{"formula": "monoclinic zirconia", "sg": "P21/c", "case": "point defect As_Zr, charge -2, spin 1/2, about C1 symmetry, nucleus: Zr with 7 O at 2.06 to 2.28 Å, 3.16 Å from the atom with the most spin", "xc": "PBEsol on HSE06 geometries", "remark": "this charge is never the stable one; the isotropic part is numerically unsure by about 3 MHz; the isotropic part lacks core polarization", "isotropic component of the ⁹¹Zr hyperfine tensor [MHz]": 5.53}
{"formula": "MeCHO adsorbed on bare W(110)", "case": "associative (non-dissociative) adsorption at 0.88 nm⁻²", "xc": "r2SCAN+rVV10", "net charge of the adsorbed species by Bader partitioning [e]": -1.07, "ΔΦ [eV]": -0.46}
{"formula": "a-InGaZnO (In:Ga:Zn = 1:3:6)", "case": "O atom (bonded to 1 Ga and 3 Zn; 3.11 Å from the defect) at an O vacancy holding one H (charge -1; as H on metal; the missing O was bonded to 2 Ga and 2 Zn; nearest metals Ga at 1.3 Å, Zn at 1.8 Å, Zn at 2.0 Å, Zn at 3.1 Å and Ga at 3.6 Å)", "xc": "LAK on r2SCAN geometries", "remark": "such values missed their lab check; a learned potential made the glass; metals trap two of the electrons, and in HSE06 such forms are almost never as stable as charge +1; includes a lasting rearrangement of the glass", "oxygen-17 quadrupolar coupling C_Q [MHz]": 2.15}
{"formula": "(001)-oriented polar orthorhombic HfO2 (space group Pca2_1) between short-circuited tantalum-terminated TaN(111) electrodes", "case": "NaCl-type TaN strained onto a film of 8 cation planes, sharp-interface monodomain model, polarization relative to the cubic CaF₂-type structure", "xc": "TASK on r2SCAN+rVV10 geometries", "remark": "not checked against measurements; an electrode reconstructed", "internal electric field along the film normal (positive along the polarization) [MV/cm]": 4.2}
{"formula": "Hf0.5Zr0.5O2 (polar orthorhombic, Pca2_1) co-doped with Al on 6.25% and Ga on 6.25% of cation sites, with charge-compensating vacancies on 3.12% of the O sublattice", "case": "zero stress, single Hf14Zr14Al2Ga2O62 SQS, lowest-energy unconstrained switching path found, 32 f.u. reversed", "xc": "PBEsol", "remark": "not checked against measurements; the polar phase is strongly distorted", "ferroelectric switching energy barrier [meV per formula unit]": 69.4}
{"formula": "Cl-covered Nb(110) (3.3 Cl atoms per nm² on the terrace)", "case": "etch step *NbCl2 + *Cl → NbCl3(g) (the Nb is an adatom, and takes Cl from the terrace), 1.23 nm² supercell", "xc": "RPBE//r2SCAN+rVV10", "remark": "not checked against measurements; the open-shell product is less sure", "overall activation energy with desorption included, taken as the largest climb from any state to a later one [eV]": 3.35}
{"formula": "cuprous oxide (Cu2O)", "sg": "Pn-3m", "case": "point defect N_i, using elemental reference phases for the atomic chemical potentials", "xc": "rev-vdW-DF2 with HSE06 band edges", "remark": "a lower state may be missing; not checked against measurements", "defect formation energy at mid-gap [eV]": 3.17, "ground-state defect charge for E_F − E_V = E_g/2 [e]": 0.00}
{"formula": "gas-phase reaction Mo(PhEt)(CO)3 → Mo(CO)3 + PhEt", "case": "PhEt: ethylbenzene", "xc": "CCSD(T)//PBE0-D3(BJ)", "remark": "not checked against measurements", "bond-breaking enthalpy at 298 K [kJ mol⁻¹]": 288.5}
{"formula": "La(Hf) substitutional point defect at the 180° domain wall with (010) wall plane in FE orthorhombic Pca2_1 HfO2", "case": "tetragonal order reversed and polar layers in registry across the DW (local Pbca structure), defect charge -1, site (0, 0, 0) of the nonpolar reference cell, 1 defect/106 Å² of DW, DW propagation by O displacement across the cation plane", "xc": "r2SCAN on r2SCAN+rVV10 geometries", "remark": "not checked against measurements; uncorrected for its images' field, which can attract the wall", "activation energy of the single wall step that crosses the defect, taken in the easier direction [eV]": 1.616, "E_b (wall step through the defect, harder direction) [eV]": 1.714, "maximum cumulative energy rise as the domain wall passes the defect, easier direction [eV]": 1.727, "maximum cumulative energy rise as the domain wall passes the defect, harder direction [eV]": 1.814}
{"formula": "a-InGaZnO4 model prepared by cooling at 3 K/ps", "case": "In atom (neighbours O at 2.03, 2.17, 2.20, 2.28 and 2.42 Å; H at 1.80 Å; nearest metal Ga at 2.96 Å; 1.8 Å from the defect) at interstitial H (charge -1; as H on metal; nearest metals In at 1.8 Å, Zn at 1.9 Å, Zn at 2.1 Å, Zn at 2.3 Å and In at 3.2 Å)", "xc": "HSE06 on r2SCAN geometries", "remark": "such values missed their lab check, which had only other elements; a learned potential made the glass; usually not the lowest form at this charge; includes a lasting rearrangement of the glass", "¹¹⁵In quadrupolar coupling constant C_Q [MHz]": -379, "asymmetry η_Q of the quadrupole coupling tensor": 0.62}
{"formula": "Al at the Σ7 (321)[-111] symmetric tilt grain boundary in fcc Rh", "case": "substituting for Rh, 1.23 solute atoms per nm²", "xc": "PBEsol + Landauer transport", "remark": "the same calculation in r2SCAN missed its lab check on pure metals' clean boundaries; may not be converged", "ΔRA relative to the clean boundary [fΩ m²]": -0.007, "RA [fΩ m²]": 0.500, "1 − T̄ (T̄ = mean electron transmission probability) [%]": 53.4, "specific Landauer conductance (per unit area) [×10¹⁵ S/m²]": 1.069}
{"formula": "gaseous Mg(OAc)2⁺", "case": "doublet, rearranged, cation of: bis(acetato)magnesium", "xc": "ωB97X-D3(BJ)", "shortest magnesium–oxygen distance [Å]": 1.912}
{"formula": "AlN (0001) face bearing NH3 on one in four first-layer Al atoms and NH2 on all the others, once F has displaced 1.0 NH2/nm²", "case": "reaction NH2(surface) + 1/2 F2(g) → F(surface) + 1/2 N2(g) + H2(g), 1.00 nm² supercell", "xc": "rev-vdW-DF2//r2SCAN+rVV10", "remark": "not checked against measurements; the polar slab has an unscreened field", "ΔE_r averaged over coverage from 0 to this value [eV]": -3.53}
{"formula": "cerium-doped wurtzite Zn0.67Mg0.33O (4.17% of the cation sites) with 4.17% compensating cation vacancies", "case": "σ = 0, single SQS configuration, Zn28Mg16Ce2O48", "xc": "PBEsol", "remark": "the same calculation in r2SCAN+rVV10 missed its lab check", "high-frequency dielectric constant perpendicular to the c axis": 4.12, "electronic dielectric constant along [0001]": 4.25}
{"formula": "gaseous MoEt6", "xc": "PBE0-D3(BJ)", "smallest Mo-C interatomic distance, central atom to ligand [Å]": 2.127, "maximum Mo-C distance between the central atom and its ligands [Å]": 2.196, "IAO partial charge of the central Mo atom [e]": 1.22, "Bader charge of the central Mo atom [e]": 1.74}
{"formula": "the aqueous equilibrium [Ce(C2HO4)(H2O)7]²⁺ ⇌ [Ce(C2O4)(H2O)6]⁺ + H2O + H⁺", "case": "ligand, in any protonation state: oxalate", "xc": "PBE0-D3(BJ)/SMD//B3LYP-D4 with 12 explicit outer waters", "remark": "the same calculation in ωB97M-V/SMD missed its lab check; the method's mean absolute error on like measurements is 2.2 log units", "pKa (25 °C)": -1.4}